Simulation summary

H8PdPtSr2 (C2/m, monoclinic) was studied in HSE06 (remark: doubtful: it includes the strain energy of another functional's geometry), where its enthalpy of mixing ΔH_mix from the Immm end members SrPtH4 and SrPdH4 equals 0.131 meV atom⁻¹.